Simulation summary

According to ωB97M-V//ωB97X-D3(BJ), gaseous TiCl(OMe) (name: chloro(methoxo)titanium) (remark: not checked against measurements) has a vertical IP of 7.40 eV, an adiabatic ionization energy of 7.15 eV, a vertical EA of 0.89 eV, an adiabatic electron affinity (AEA) of 0.95 eV and a vertical detachment energy (VDE) of the anion of 0.96 eV. According to ωB97M-V//ωB97X-D3(BJ), gaseous GeF3 (name: trifluorogermyl radical) (remark: not checked against measurements) has a vertical IP of 11.49 eV, an adiabatic ionization energy of 10.12 eV, a vertical EA of 2.99 eV, an adiabatic electron affinity (AEA) of 3.81 eV and a vertical detachment energy (VDE) of the anion of 4.43 eV. At the B2GP-PLYP-D3(BJ)//ωB97X-D3(BJ) level, gaseous Ni(EtCp) (name: (ethylcyclopentadienyl)nickel) shows a vertical IP of 7.13 eV. According to PBE0-D3(BJ)//ωB97X-D3(BJ), gaseous SiMe2(OEt) (name: ethoxodimethylsilicon) (remark: not checked against measurements) has a vertical IP of 7.17 eV, an adiabatic ionization energy of 5.94 eV, a vertical EA of 0.22 eV, an adiabatic electron affinity (AEA) of 0.84 eV and a vertical detachment energy (VDE) of the anion of 1.47 eV. At the B2GP-PLYP-D3(BJ)//ωB97X-D3(BJ) level, gaseous InMe(OSiH3) (name: methyl(siloxo)indium) (remark: not checked against measurements) shows a vertical IP of 7.80 eV, an adiabatic ionization energy of 6.71 eV, a vertical EA of 1.59 eV, an adiabatic electron affinity (AEA) of 2.00 eV and a vertical detachment energy (VDE) of the anion of 2.33 eV. At the CCSD(T)//ωB97X-D3(BJ) level, gaseous C2H (name: ethynyl radical) (remark: not checked against measurements) shows a vertical IP of 11.74 eV, a vertical EA of 2.87 eV and a vertical detachment energy (VDE) of the anion of 3.01 eV. At the PBE0-D3(BJ)//ωB97X-D3(BJ) level, gaseous HfF4(PMe3) (name: tetrafluoro(trimethylphosphine)hafnium) (remark: not checked against measurements) shows a vertical IP of 9.73 eV and an adiabatic ionization energy of 8.35 eV. At the CCSD(T)//ωB97X-D3(BJ) level, gaseous PH(CF3) (name: hydrido(trifluoromethyl)phosphorus) (remark: not checked against measurements) shows a vertical IP of 10.34 eV, an adiabatic ionization energy (rearranged cation) of 8.40 eV, a vertical EA of 1.92 eV, an adiabatic electron affinity (AEA) of 2.07 eV and a vertical detachment energy (VDE) of the anion of 2.21 eV. At the ωB97M-V//ωB97X-D3(BJ) level, gaseous ZrCl3(NEtMe) (name: trichloro(ethylmethylamido)zirconium) (remark: not checked against measurements) shows a vertical IP of 9.13 eV, an adiabatic ionization energy of 8.45 eV, a vertical EA of 0.45 eV, an adiabatic electron affinity (AEA) of 1.10 eV and a vertical detachment energy (VDE) of the anion of 1.63 eV. At the r²SCAN-D4//ωB97X-D3(BJ) level, gaseous WMe5 (name: pentamethyltungsten) (remark: not checked against measurements) shows a vertical IP of 6.50 eV, an adiabatic ionization energy of 6.36 eV, a vertical EA of 0.02 eV, an adiabatic electron affinity (AEA) of 0.71 eV and a vertical detachment energy (VDE) of the anion of 1.49 eV. At the ωB97M-V//ωB97X-D3(BJ) level, gaseous Ru(CO)3(NMe3) (name: tricarbonyl(trimethylamine)ruthenium) (remark: not checked against measurements) shows a vertical IP of 7.31 eV, an adiabatic ionization energy of 6.33 eV, a vertical EA of 0.28 eV, an adiabatic electron affinity (AEA) of 0.58 eV and a vertical detachment energy (VDE) of the anion of 1.25 eV. At the CCSD(T)//ωB97X-D3(BJ) level, gaseous GeMe2 (name: dimethylgermanium) (remark: not checked against measurements; a structure keeps a stray imaginary mode) shows a vertical IP of 8.39 eV, an adiabatic ionization energy of 7.96 eV, a vertical EA of 0.46 eV and an adiabatic electron affinity (AEA) of 0.54 eV.